First-principles data

Q: What does PBEsol give for Cd1 Pt2 Rh1 (C2/m)?
A: The density of states within about 0.4 eV of the Fermi level is 0.820 states/eV per atom and the highest zone-centre vibration of the computed cell is 220.5 cm⁻¹.

Q: What does r²SCAN give for Ag1 Cu1 Sn1 (Pmc21)?
A: The density of states within about 0.4 eV of the Fermi level is 0.315 states/eV per atom, the Drude plasma energy (mean over directions) is 6.378 eV and the resistivity times mean free path, ρλ (mean over directions) is 12.12 10⁻¹⁶ Ω m².

Task: estimate the rMS-RPBEl result for Ti2VAlC2 (P3m1).
Answer: density of states within about 0.4 eV of the Fermi level 0.358 states/eV per atom

Q: What does r2SCAN+rVV10 give for Co5 Zr1 (F-43m)?
A: The density of states within about 0.4 eV of the Fermi level is 1.030 states/eV per atom, the spin polarisation near the Fermi level is -62.08 % and the largest spin moment on one atom is 1.877 μB.